First-principles data

DFT-r2SCAN predicts that Cs2TiCl2Br4 [I4/mmm] (remark: doubtful) has a conduction-band effective mass of 2.25 m₀. DFT-r2SCAN predicts that Mg2SnSiAs4 [I-4] (-2% biaxial strain in the (100) plane) (remark: doubtful) has a conduction-band effective mass of 0.20 m₀. DFT (LDA) gives gallium(II) sulfide [R-3m] (uniaxial strain ε = +1.2% along [11-20]) (remark: doubtful) a conduction-band effective mass of 0.33 m₀. MVS gives CdAlAsTe [R3m] a conduction-band effective mass of 0.17 m₀.